[HSE06] rock-salt CdS, yttrium at the cadmium position (Y_{Cd}): (+1/0) defect level above the top of the valence band = 1.24 eV, (+1/0) defect level below the bottom of the conduction band = 0.00 eV
[DD-RSH-CAM] Sr₃P₆O₆N₈ [P3̄, no. 147], nitrogen antisite on the oxygen site (N_{O}): (+1/0) defect level above the top of the valence band = 1.00 eV, (+1/0) defect level below the bottom of the conduction band = 6.37 eV, (0/-1) defect level above the top of the valence band = 2.35 eV, (0/-1) defect level below the bottom of the conduction band = 5.02 eV
[r2SCAN+rVV10 with HSE06 band edges] ThCuTlSe₃ [Cmcm, no. 63], niobium at the thorium position (Nb_{Th}), under the most favorable growth conditions for the defect: formation energy E_f of the defect with charge +1 for a Fermi level at the top of the valence band = 0.12 eV, formation energy E_f of the defect with charge 0 for a Fermi level at the top of the valence band = 1.02 eV, formation energy E_f of the defect with charge -1 for a Fermi level at the top of the valence band = 2.29 eV, formation energy E_f of the defect with charge -2 for a Fermi level at the top of the valence band = 4.19 eV, formation energy E_f of the defect with charge -3 for a Fermi level at the top of the valence band = 6.76 eV
[r2SCAN with HSE06 band edges] ZnSr₂O₃ [Pnma, no. 62], vanadium at the zinc position, under the most favorable growth conditions for the defect: formation energy E_f of the defect with charge +3 for a Fermi level at the top of the valence band = -5.27 eV, formation energy E_f of the defect with charge +2 for a Fermi level at the top of the valence band = -3.50 eV, formation energy E_f of the defect with charge +1 for a Fermi level at the top of the valence band = -0.87 eV, formation energy E_f of the defect with charge 0 for a Fermi level at the top of the valence band = 3.16 eV
[r2SCAN with HSE06 band edges] insoluble anhydrite (CaSO₄), lanthanum at the calcium position (La_{Ca}), under the most favorable growth conditions for the defect: formation energy with the Fermi level at midgap = 0.80 eV
[HSE06] BaGe7P12 [R-3], (02-21) surface, ending in P over Ge, from the bulk band edges: ionization energy = 5.3 eV
[r2SCAN+rVV10 with HSE06 band edges] PtTeSe₄ [C2/m, no. 12], aluminum at the tellurium position (Al_{Te}), under the most favorable growth conditions for the defect (remark: Its formation energy is below zero at every Fermi level, so either the crystal takes up this defect in bulk, or a competing phase that would limit it isn't listed): formation energy E_f of the defect with charge 0 for a Fermi level at the top of the valence band = -0.20 eV, formation energy E_f of the defect with charge -1 for a Fermi level at the top of the valence band = -0.20 eV
[r2SCAN with HSE06 band edges] Na2LuMoO4(PO4) [Ibca], Mg on Lu's site (remark: further charges may be stable): number of unpaired spins in charge state 0 = 1, number of unpaired spins in charge state -1 = 0.00
[r2SCAN with HSE06 band edges] Cu₂P₇ [C2/m, no. 12], selenium at the phosphorus position (Se_{P}), Wyckoff position 8j (0.12, 0.34, 0.17), chemical potential limit giving the lowest defect formation energy: formation energy E_f of the defect with charge +1 for a Fermi level at the top of the valence band = 0.44 eV, formation energy E_f of the defect with charge 0 for a Fermi level at the top of the valence band = 0.91 eV, formation energy E_f of the defect with charge -1 for a Fermi level at the top of the valence band = 1.89 eV
[HSE06] Ga₂Na₈O₇ [P2₁/c, no. 14], magnesium at the gallium position (Mg_{Ga}), 4e (0.19, 0.72, 0.15) (remark: further charges may be stable): (+1/0) defect level above the top of the valence band = 0.92 eV, (+1/0) defect level below the bottom of the conduction band = 3.06 eV, (0/-1) defect level above the top of the valence band = 1.20 eV, (0/-1) defect level below the bottom of the conduction band = 2.77 eV
[r2SCAN with HSE06 band edges] GaPtTa [F4̄3m, no. 216], missing tantalum atom (v_{Ta}): number of unpaired spins in charge state 0 = 1, number of unpaired spins in charge state -1 = 2, number of unpaired spins in charge state -2 = 3, number of unpaired spins in charge state -3 = 2
[r2SCAN+rVV10] BaCa3Pt [I4mm]: formation enthalpy = -0.5 eV atom⁻¹
[r2SCAN with HSE06 band edges] olivine-type SnMg₂S₄, nitrogen at the sulfur position (N_{S}), 4c site (0.41, 0.25, 0.3): FWHM at 300 K of the luminescence from electron capture by a centre of charge 0 = 0.51 eV
[r2SCAN with HSE06 band edges] ordered In₁.₅Al₀.₅O₃ [R3̄, no. 148], nitrogen at the oxygen position (N_{O}), 18f site at (0.02, 0.2, 0.4) (remark: further charges may be stable): emission linewidth at 300 K for hole capture by the -1 charge state = 0.55 eV
[r²SCAN] Sc₃YO [P2₁/c, no. 14], (101̄) surface plane, outermost layer Sc, subsurface YSc₂O: electron work function = 3.0 eV
[r2SCAN+rVV10] CaBa₂Te₃ [P3̄m1, no. 164], (101̄0) surface plane, outermost layer Te (out of BaTe), subsurface Ba (out of BaTe) and CaTe, from the bulk band edges: EA = 4.0 eV